{"compound": "PbSiGe6", "space_group": "Amm2", "system": "-1.6% uniaxial strain along [010]", "method": "DFT (PBEsol)", "volume [Å³/atom]": 25}
{"compound": "trigonal Pt₉Al₂Ge", "space_group": "P-3m1", "method": "DFT (PBEsol)", "volume [Å³/atom]": 15}
{"compound": "TiNbCo2Si2", "space_group": "P21/m", "method": "PET-OMat-S (machine-learned potential)", "volume [Å³/atom]": 13}
{"compound": "tetragonal Sr₂HfRuO₆", "space_group": "P4/mmm", "method": "DFT (PBEsol)", "remark": "not the ground state", "volume [Å³/atom]": 13}